DFT results

| Compound | Symmetry | System | Theory | Remark | Result |
|---|---|---|---|---|---|
| AlCu₄GaScTi | P4/mmm | Ge replacing Al, 1 in 4 | DFT-LDA | - | near-Fermi-level density of states (DOS, window half-width ≈ 0.4 eV) 0.323 states/eV per atom |
| A15 AlV₃ | - | - | GGA-PBEsol | - | near-Fermi-level density of states (DOS, window half-width ≈ 0.4 eV) 1.482 states/eV per atom; electron spin polarization in an energy window around EF -2.47 %; largest local magnetic moment (spin contribution) 0.101 Bohr magnetons |
| Al₂Pd | Fm3̄m | Li replacing Al, 1 in 32 | HSE12s | doubtful | near-Fermi-level density of states (DOS, window half-width ≈ 0.4 eV) 0.299 states/eV per atom |
| LiO₂Ru | Pnnm | - | GGA-PBEsol | - | near-Fermi-level density of states (DOS, window half-width ≈ 0.4 eV) 0.461 states/eV per atom |
| CoNi₄Pt₃ | C2 | - | GGA-PBEsol | doubtful: it relaxed to a cell whose proportions differ from the given one's by over 8% | near-Fermi-level density of states (DOS, window half-width ≈ 0.4 eV) 1.357 states/eV per atom; electron spin polarization in an energy window around EF -47.65 %; largest local magnetic moment (spin contribution) 1.888 Bohr magnetons |
| Pt₃Se₇TaTe | - | neutral Te-on-Pt antisite (next to 4 Se and 2 Te) in a sheet, 36-atom cell | HSE06 hybrid DFT | - | near-Fermi-level density of states (DOS, window half-width ≈ 0.4 eV) 0.201 states/eV per atom |
| La3CuN3 | P4/mmm | neutral H interstitial, 28-atom cell | HISS | - | near-Fermi-level density of states (DOS, window half-width ≈ 0.4 eV) 0.157 states/eV per atom |
| Ba₂Cu₃PdSb₄ | P4̄m2 | neutral missing Cu atom (4-fold site), 30-atom cell | GGA-PBEsol | - | near-Fermi-level density of states (DOS, window half-width ≈ 0.4 eV) 0.410 states/eV per atom |